We ran DFT (PBE) on the neutral point defect N_i in CdGeNAs in P3m1 (36 atoms/cell) and found that its largest shift of a host atom is 0.866 Å. When the (001) surface of rock-salt MgS in Fm-3m (5.2 Å film) is calculated with MS2, the calculated band gap is 3.81 eV. When KB3H3 in Fm-3m is calculated with revPBE, the calculated band gap is 5.08 eV. We ran WC on the (110) surface of MnCo3 in P4/mmm (5.9 Å film) and found that its net magnetic moment is 2.06 μB per atom. We ran DFT (PBEsol) on HfSnO4 in P2_1/m and found that its calculated smallest direct gap is 2.694 eV. We ran DFT-LDA on the (100) V3B4 surface in Immm (slab thickness = 4.4 Å) and found that its work function is 4.97 eV. We ran rigid-ion Morse (force field) on cubic perovskite BaTiO3 and found that its highest zone-centre vibration of the computed cell is 771.9 cm⁻¹. When a 2D sheet of MoSeTe in P-3m1 (3-layer) is calculated with DFT (PBE) (remark: doubtful), the ionization potential is 4.93 eV. When In6P5As in Cm is calculated with PET-MAD-S 1.6 (machine-learned potential) (remark: without LO-TO splitting), the highest zone-center phonon frequency is 327 cm⁻¹. When the (100) Co2GeSi surface in P2_1 (slab thickness = 13.6 Å) is calculated with DFT (PBE), the mean distance to the nearest neighbour is 2.337 Å, the distance between the film's outermost nuclei is 12.30 Å and the shortest distance between two atoms is 2.282 Å. When Pb4SnS2Te3 in R-3m is calculated with BLYP (remark: doubtful), the hole mass (harmonic mean over directions) is 0.114 m_e. We ran r2SCAN+D3(BJ) on Sc5Ta5Ge6 in Pm and found that its density of states within about 0.4 eV of the Fermi level is 0.572 states/eV per atom. When the (311) face-centered cubic Mg surface (slab thickness = 5.4 Å) is calculated with PBEsol+D3(BJ) (remark: doubtful), the density of states within about 0.2 eV of the Fermi level is 0.719 states/eV per atom. When the neutral point defect V_C in Zr2CSn MAX phase (32-atom cell, μi = μi(pure element)) is calculated with DFT (PBEsol), the formation energy is 3.09 eV. When the point defect Co_Ga (site 2 of 2) in defect chalcopyrite ZnGa2S4 (1 of 10 replaced) is calculated with DFT (PBEsol) (remark: doubtful), the net spin moment of the cell is 3.98 μB. When the point defect Mn_Mo (site 1 of 2) in MoN in P6_3/mmc (1 of 16 replaced) is calculated with DFT (r2SCAN), the density of states within about 0.4 eV of the Fermi level is 0.398 states/eV per atom, the spin polarisation near the Fermi level is 9.06 %, the net spin moment of the cell is 3.608 μB and the largest spin moment on one atom is 3.706 μB.